Calculated properties

Ni at the Σ11 symmetric tilt grain boundary of bcc Mo with boundary plane (332) and tilt axis [11̄0], substituting on the most compressed Mo site, one solute atom per 0.93 nm²
functional: r2SCAN
remark: this method missed its lab check
E_seg relative to a substitutional site in bulk Mo (negative if bound): -0.41 eV

Zn-segregated Mo(110)/TiN(001) coincidence interface, substituting for Mo 1.0 Å from the interface plane, one solute atom per 0.84 nm², matched at 12:10 surface cells, rotated by 26.2°, TiN strained by -1.9% and -4.1%
functional: r2SCAN
remark: not checked against measurements; an idealized interface, with no sites tried inside the TiN
E_seg relative to a substitutional site in bulk Mo (negative if bound): -0.24 eV